Simulation summary

non-crystalline Ga-Zn oxide of metal composition Ga:Zn = 1:2, Ga atom (bonded to 4 O; 3.72 Å from the defect) at an O vacancy holding two H (charge +2; as one H on metal and a hydroxyl; the missing O was bonded to 2 Ga and 1 Zn; nearest metals Ga at 1.9 Å, Ga at 1.9 Å, Ga at 2.9 Å, Zn at 3.0 Å and Zn at 3.3 Å) / LAK on r2SCAN geometries (remark: such values missed their lab check; a learned potential made the glass) / ⁷¹Ga NMR quadrupolar coupling parameter C_Q: 16.4 MHz
the gas-phase abstraction Sb(N(CH3)2)3 + NH2 → Sb(CH3NCH2)(N(CH3)2)2 + NH3 / transition-state theory with Eckart tunneling on r2SCAN-D4//ωB97X-D3(BJ) / log10 rate constant (cm3 molecule-1 s-1, 100 °C, high-P limit): -11.4 / log10 rate constant (cm3 molecule-1 s-1, 200 °C, high-P limit): -11.7 / log10 rate constant (cm3 molecule-1 s-1, 300 °C, high-P limit): -11.9 / log10 rate constant (cm3 molecule-1 s-1, 400 °C, high-P limit): -12.0
GaF3(01-12) (5-fold-coordinated site), ligand transfer F* + SOCl2 → Cl* + SOFCl, which hands Cl to a top Ga atom (originally bonded to 5 F), 2.01 nm² supercell / r2SCAN+rVV10 (remark: not checked against measurements; the ligand ends on another atom) / reaction energy from the most strongly bound state found to the separated products: 1.34 eV
TiSi (space group Pnma), interstitial N next to a vacancy of Ti / GGA-PBEsol (remark: not checked against measurements) / formation energy above that of the most favorable N site, at the Ti-rich extreme where the formation energy of a native defect falls to zero: 5.23 eV / formation energy above that of the most favorable N site, at the Si-rich extreme where the formation energy of a native defect falls to zero: 0.12 eV / E_f − E_f,min for N sites at mid-range chemical potentials: 1.89 eV
ZrN (space group Fm-3m, cubic), W replacing Zr at the metal-centered coherent twin boundary (cations on the twin plane), (111), / PBEsol on r2SCAN geometries (remark: not checked against measurements; the reference site may not be converged) / segregation energy at the site closest to the fault plane (negative = bound): -0.091 eV / segregation energy on the site near the fault that is lowest in r2SCAN but not in this method, negative if bound: 0.030 eV
an O vacancy near the interface of HfO2 on GaN(0001), 4.7 Å into the amorphous HfO2 from interface 2, the N face, (000-1), of GaN against HfO2, at a site bonded to 3 Hf / r²SCAN (remark: one site in one model; one charge is only metastable; the glass itself may hold the carrier; not converged with the cell's size; a lower structure may be missing; the same calculation in HSE06 missed its lab check) / Fermi level position above the GaN VBM where the stable charge state changes between +2 and +1: 3.18 eV / Fermi level position above the GaN VBM where the stable charge state changes between +2 and 0: 2.93 eV
O dangling bond on an O with a single Al neighbor near the interface of amorphous Al2O3 on single-layer MoS2, 0.9 Å into the amorphous Al2O3 from interface 2, total charge 0, reaction: O-H + H′2 → O-H′ + HH′ / HSE06+D3(BJ) + transition-state theory with a kT/h prefactor (remark: one path at one site in one model; not checked against measurements) / decadic logarithm of the forward rate constant in 1/s, corrected for zero-point energy, at 125 °C: -10.2 / decadic logarithm of the forward rate constant in 1/s, corrected for zero-point energy, at 400 °C: -0.5 / log10 of the backward rate constant in s⁻¹, including ZPE correction, at 125 °C: -10.1 / log10 of the backward rate constant in s⁻¹, including ZPE correction, at 400 °C: -0.5
AlCl3* → AlCl2* + Cl* over Al-terminated Al3Ti(110) in the presence of 3.6 N(CH3)2 per nm², supercell area of 1.4 nm² / harmonic transition-state theory on optB88-vdW//rev-vdW-DF2 (remark: the same calculation in rev-vdW-DF2 missed its lab check on clean surfaces' barriers; the barrier may be too high, as the path starts above the reactants' lowest state; may be too fast, as any rise to the separated fragments isn't counted) / log10 of the forward rate coefficient in s⁻¹ at 200 °C: -0.3 / log10 of the forward rate coefficient in s⁻¹ at 300 °C: 2.0 / log10 of the forward rate coefficient in s⁻¹ at 400 °C: 3.7 / log10 of the reactive sticking probability at 300 °C, assuming no blocking by the layer: -0.4
GaN, La substitutional on Ga, electrically neutral / PBEsol (partly with r2SCAN force constants) + T-matrix (remark: not checked against measurements; from a small supercell, whose images affect the defect strongly) / lowest resonance frequency in phonon scattering from the phase shifts, including broad resonances: 2.5 THz
Ga2O3 in the amorphous state, Ga atom (neighbours O at 1.85, 1.88 and 1.88 Å; H at 1.66 Å; nearest metal Ga at 2.97 Å; 1.66 Å from the defect) at an O vacancy holding two H (charge 0; as two H on metals; the missing O was bonded to 3 Ga; nearest metals Ga at 1.8 Å, Ga at 1.9 Å, Ga at 2.0 Å, Ga at 2.8 Å and Ga at 3.2 Å) / r2SCAN ΔSCF (remark: not checked against measurements; a learned potential made the glass) / Ga 2p XPS binding energy shift vs. the mean over Ga atoms in the defect-free film: 0.08 eV
wurtzite BeO, Bi substitutional on Be / r2SCAN with HSE06 band edges (remark: spin-orbit coupling matters here, and is left out; the host's gap may be too narrow) / (+1/0) level relative to the valence band maximum: 6.40 eV / donor ionization energy (+1/0): 3.17 eV / acceptor ionization energy (0/−1): 7.00 eV / (0/−1) level's depth below the conduction band minimum: 2.56 eV / (−1/−2) level relative to the valence band maximum: 7.77 eV / (−1/−2) level's depth below the conduction band minimum: 1.80 eV
amorphous Al2O3 sandwiched between TaN(001) electrodes with 4.8 additional O atoms/nm², Ta atom (bonded to 1 O at 2.03 Å and 4 N at 2.15 to 2.27 Å; 2.3 Å from the defect's centre; in the electrode's outer plane) at an N vacancy (in the electrode's outer plane) in a stack / LAK ΔSCF on r2SCAN geometries (remark: atoms' shifts narrowly missed their lab check; one small model of the interface; the stack has a lower, rebuilt form) / Ta 4f BE shift vs. the same atom without the defect: -0.40 eV
alpha-quartz GeO2 (space group P3121), Al on Ge's site next to N on O's site, charge +1, C1 symmetry, local vibrational mode: the highest of 5 found about its light atoms, mainly a stretch of O-N / HSE06 at r2SCAN's lattice (remark: its lab check passed, but had no case like this) / harmonic wavenumber ν̃: 1263 cm-1
rhombohedral TiBaO3, Sn substitutional on Ba / r2SCAN with HSE06 band edges / ZPL of the conduction-band-to-defect transition (initial charge state +2): 2.19 eV / lattice reorganization energy λ (e⁻ capture, initial q = +2): 1.38 eV / average phonon energy ⟨ħω⟩ for electron trapping at a defect of charge +2: 48 meV / classical energy barrier to non-radiative electron capture by the defect in charge state +2: 0.12 eV / FWHM at 300 K of the luminescence from electron capture by a centre of charge +2: 0.71 eV
3C-SiC (space group F-43m), interstitial Ni, neutral / r2SCAN + T-matrix (remark: not checked against measurements) / lowest resonance frequency in phonon scattering from the phase shifts, including broad resonances: 4.9 THz
β-ZrF4(-111), ligand transfer F* + SiCl3(CH3) → Cl* + SiFCl2(CH3), which hands Cl to a top Zr atom (originally bonded to 6 F), 1.80 nm² cell / transition-state theory on ωB97M-V//r2SCAN+rVV10 (remark: r2SCAN+rVV10 missed its lab check on barriers) / log10 of the reaction rate per free site (s⁻¹) from the gas at 1 Torr and 150 °C: -5.4 / log10 of the reaction rate per free site (s⁻¹) from the gas at 1 Torr and 250 °C: -4.4 / log10 of the reaction rate per free site (s⁻¹) from the gas at 1 Torr and 350 °C: -3.6 / log10 of the first-order rate constant in s⁻¹ for reaction of the adsorbed reactant at 150 °C: -0.6 / log10 of the first-order rate constant in s⁻¹ for reaction of the adsorbed reactant at 250 °C: 1.7 / log10 of the first-order rate constant in s⁻¹ for reaction of the adsorbed reactant at 350 °C: 3.3
fluorinated monoclinic HfO2(-111) surface (18.3 F/nm²), C atom (bonded to O and 2 C; one of 2 alike) of intact adsorbed acetylacetone (enol), θ = 0.76 nm⁻² / r2SCAN ΔSCF on r2SCAN+rVV10 geometries (remark: not checked against measurements; the surface is metastable, as it has a lower form; a bond of the surface opens) / C 1s XPS chemical shift vs. C bonded to O and 2 C in gaseous acetylacetone, C–O 1.25 Å, C–C 1.43–1.50 Å: 1.97 eV / initial-state part of the C 1s shift (relative to C bonded to O and 2 C in gaseous Hacac, C-O 1.25 Å, C-C 1.43 to 1.50 Å): 3.18 eV / final-state (screening) part of the C 1s shift (relative to C bonded to O and 2 C in gaseous Hacac, C-O 1.25 Å, C-C 1.43 to 1.50 Å): -1.21 eV
bare Ge(100), with buckled dimers (p(2×2)), C atom (bonded to 3 H and O) of intact adsorbed SiMe3(OMe), coverage 0.78 per nm² / PBEsol ΔSCF on r2SCAN+rVV10 geometries (remark: its lab check passed, but had no case like this) / C 1s core ionization energy (relative to the vacuum level of the surface with no adsorbate, calibrated using one experimental peak): 291.33 eV
α-Al2O3 (space group R-3c), Y on Al's site next to Y on Al's site, charge -1, spin 1/2, about C1 symmetry, nucleus: O with 3 Al at 1.81 to 2.04 Å and 1 Y at 2.26 Å, 3.09 Å from the atom with the most spin / HSE / p-orbital spin population in the atom's PAW sphere: 0.013 electrons
HfSiO4 (space group I4_1/amd, tetragonal), pair made of a B substitutional on Si and a P substitutional on Si, energetically preferred configuration in each charge state / r²SCAN (remark: the pair may not be bound; not checked against measurements) / minimum eigenvalue of the elastic dipole tensor P(q = -2), electron chemical potential at the VBM (positive for a defect that expands the host): -2.7 eV / middle of the three eigenvalues of the elastic dipole P, charge state q = -2, Fermi level pinned at the VBM, P > 0 for expansion: -1.8 eV / most positive principal value of the elastic dipole tensor for charge state -2, Fermi level pinned at the VBM (positive for an expansive defect): 1.9 eV
Pt2 cluster adsorbed on monolayer MoSe2, lowest-energy geometry found, no chemical reaction with the support / HSE06+D3(BJ)//r2SCAN+rVV10 (remark: the same calculation in r2SCAN+rVV10 missed its lab check; the flat form isn't level) / energy per atom to break the cluster up completely into isolated adatoms on the surface: 0.04 eV / binding energy of one atom to the rest of the adsorbed cluster, relative to an isolated adatom (positive if bound): 0.09 eV / energy released per atom on forming the adsorbed cluster from free gas-phase atoms (positive if exothermic): 2.99 eV
bare TiN(100), Cl atom (bonded to Ti of the surface; one of 2 alike) of intact adsorbed SOCl2, coverage 0.86 per nm² / RPBE ΔSCF on r2SCAN+rVV10 geometries (remark: its lab check passed, but had no case like this; partly dissociated, with a bond stretched by over 18%; at best metastable, as a reacted form is lower) / Cl 2p3/2 binding energy (referenced to the Fermi level, calibrated to one measured line): 198.25 eV
Si0.5Ge0.5(100) with each dimer bearing OH at its Si end and H at its Ge end, on alternating sides from dimer to dimer along the row, band of the O-H stretch of OH bonded to Si (3 modes per cell) at the reacting site before the step O-H* + SiMe3(NMe2) → O-SiMe3* + HNMe2, 1.2 nm² surface cell / GGA-PBEsol (remark: not checked against measurements; one random arrangement of the alloy) / IIR per cell (E ⊥ surface): 42 km/mol
aqueous-phase reaction of H2O with SiF3-SiH2OH (Si cluster model) that breaks the Si-Si bond, neat H₂O, 3 added explicit H₂O, associative route other than the lowest-lying one located / DLPNO-CCSD(T)/CBS//B3LYP-D4 plus ωB97M-V/SMD solvation (remark: this method missed its lab check) / maximum Gibbs energy rise from the reactants or any minimum to a later transition state at 25 °C: 100.4 kJ/mol
a shorted capacitor of polar (Pca21) HfO2 (001) between N-ended ZrN(111) electrodes, 8 cation planes thick, rock-salt ZrN strained to fit the film, abrupt single-domain model, polarization counted from cubic fluorite / RPBE on r2SCAN+rVV10 geometries (remark: not checked against measurements; the electrode is strained by up to 6.9%; an electrode reconstructed) / Ez in the film (+z along the out-of-plane polarization): 8.4 MV/cm
Si, pair made of substitutional Au and vanadium at an interstitial site, charge 0, spin 1, about C3v symmetry, nucleus: Au with 4 Si at 2.34 to 2.44 Å and 1 V at 2.58 Å, part of the defect, 2.58 Å from the atom with the most spin / HSE / atomic spin population (Voronoi partitioning): -0.135 electrons / site-projected net spin of s character (PAW sphere): -0.007 electrons / p-orbital spin population in the atom's PAW sphere: -0.085 electrons
Si–C bond-breaking reaction between H2O and the organosilicate low-k model compound Si(CH3)(OH)2-CH3 in the aqueous phase, dissociative (D) path, 3 added explicit waters, pure H2O / PBE0-D3(BJ)/SMD//B3LYP-D4 (remark: this method missed its lab check) / maximum Gibbs energy rise from the reactants or any minimum to a later transition state at 25 °C: 189.3 kJ/mol / decadic logarithm of the Eyring–Polanyi rate per bond in s⁻¹ at 25 °C in neat water: -20.4
amorphous In-Zn oxide (In:Zn = 1:5), O atom (bonded to 1 In and 3 Zn; 3.27 Å from the defect) at an O vacancy holding one H (charge -1; as H on metal; the missing O was bonded to 2 In and 1 Zn; nearest metals In at 1.7 Å, Zn at 1.8 Å, In at 2.6 Å, Zn at 2.8 Å and In at 3.0 Å) / LAK on r2SCAN geometries (remark: such values missed their lab check; a learned potential made the glass; it may ionize in a larger cell; metals trap two of the electrons, and in HSE06 such forms are almost never as stable as charge +1) / ¹⁷O quadrupole coupling constant (C_Q): 1.54 MHz
ZnO, pair made of a Cu substitutional on Zn and a S substitutional on O, energetically preferred configuration in each charge state / DD-r2SCAN (remark: not checked against measurements) / minimum eigenvalue of the elastic dipole tensor P(q = +2), electron chemical potential at the VBM (positive for a defect that expands the host): 15.3 eV / middle of the three eigenvalues of the elastic dipole P, charge state q = +2, Fermi level pinned at the VBM, P > 0 for expansion: 23.0 eV / most positive principal value of the elastic dipole tensor for charge state +2, Fermi level pinned at the VBM (positive for an expansive defect): 24.8 eV
cyclopentadiene molecule adsorbed on the (100) face of iridium / r2SCAN+rVV10//rev-vdW-DF2 (remark: the same calculation in rev-vdW-DF2 missed its lab check on binding energies) / Gibbs adsorption energy within the harmonic approximation at 200 °C and 10 Pa: -2.02 eV / Gibbs adsorption energy within the harmonic approximation at 300 °C and 10 Pa: -1.72 eV / Gibbs adsorption energy within the harmonic approximation at 400 °C and 10 Pa: -1.43 eV
a single Y adatom on Ag(111) / r2SCAN+rVV10 / shortest interatomic distance to Ag at the top of the lowest hopping barrier: 2.73 Å / saddle-point height over the outermost atom of the clean surface, lowest-energy hopping path: 2.09 Å / net atomic charge from Bader analysis at the saddle of the easiest hop: 1.39 e / absolute value of the Hirshfeld-projected spin moment on the adatom, easiest-hop TS: 0.00 Bohr magnetons
ordered In0.5Al0.5P (space group P-4m2, tetragonal), Cl substitutional on P / HSE / (+2/0) level relative to the valence band maximum: 1.28 eV / (+2/0) level's depth below the conduction band minimum: 0.99 eV